Calculated properties

At the HSE06 level, NbFeP (Pnma) shows a calculated E_g of 0.00 eV.
At the r²SCAN level, the (110) tetragonal VPdAu surface (#107) (5.8 Å thick) shows a D(E) averaged from about 0.2 eV below to about 0.2 eV above E_F of 0.854 states/eV per atom.